MS1 gives rhombohedral Cr₃W₃Ge₂ (R32) (remark: doubtful: it includes the strain energy of another functional's geometry) a ΔE_f of 0.09 eV atom⁻¹.
hybrid DFT (HSE06) gives rhombohedral Ba₂PBr (R3̄m) a ΔE_f of -1.78 eV atom⁻¹.
PET-OMat-S (machine-learned potential) predicts that PdPtCu4Zn6 (I4/mmm) has a ΔE_f of -0.24 eV atom⁻¹.
r2SCAN+D3(BJ) predicts that triclinic C₁₆H₄Br₄N₄ (P1̄) has a ΔE_f of 0.12 eV atom⁻¹.
hybrid DFT (HSE06) predicts that SnSb4Se7 (P-3m1) (remark: doubtful: it includes the strain energy of another functional's geometry) has a ΔE_f of -0.25 eV atom⁻¹.
SevenNet-0 (machine-learned potential) gives Cs2RuF6 (Fm-3m) a ΔE_f of -2.32 eV atom⁻¹.
MACE-MPA-0 (machine-learned potential) gives cubic CrFe₃S₄ (P4̄3m) a ΔE_f of -0.41 eV atom⁻¹.
DFT (r2SCAN) predicts that cubic Ag₂HfSeO₆ (Fm3̄m) (remark: doubtful: two programs disagree under PBEsol) has a ΔE_f of -1.36 eV atom⁻¹.
DFT (r2SCAN) gives trigonal TiMnCrO₆ (P312) (remark: not the ground state) a ΔE_f of -2.44 eV atom⁻¹.
DFT (PBEsol) gives orthorhombic YCoGeSi (Cmcm) a ΔE_f of -0.84 eV atom⁻¹.
rVV10 gives trigonal ZrVS₄ (P3̄m1) a ΔE_f of -1.26 eV atom⁻¹.
DFT (PBEsol) gives tetragonal MnFe₂Pt₂Ni₅ (P4mm) a ΔE_f of -0.02 eV atom⁻¹.
r2SCAN-L gives orthorhombic KTl₃I₄ (Cmmm) a ΔE_f of -1.10 eV atom⁻¹.
DFT (PBEsol) predicts that tetragonal Ag₅Cu (P4/mmm) has a ΔE_f of 0.03 eV atom⁻¹.
PET-OMAD-S (machine-learned potential) predicts that V3Si4Ge2 (C2) has a ΔE_f of -0.47 eV atom⁻¹.
DFT (r2SCAN) predicts that orthorhombic BaV₄O₉ (Pmmn) has a ΔE_f of -2.82 eV atom⁻¹.